monoclinic HfO2, substitutional Ti impurity at the Hf site complexed with a N interstitial defect, net spin 0 μB at charge +1 and 1 μB at charge 0, in a metastable form at charge +1; DD-r2SCAN (remark: one charge is never the lowest (negative U)); generalised configuration coordinate offset ΔQ between the +1 and 0 charge states: 2.58 amu^½ Å; maximum displacement of any atom between the q = +1 and q = 0 geometries: 0.21 angstrom